Simulation summary

DFT-r2SCAN run on Pb3ZrNb2O9 [#123] finished: ΔH_f = -2.38 eV per atom
DFT-PBE run on MgCdZn2O4 [#38], (001) biaxial strain, ε = +1.2% finished: average volume per atom = 14.2 Å³/atom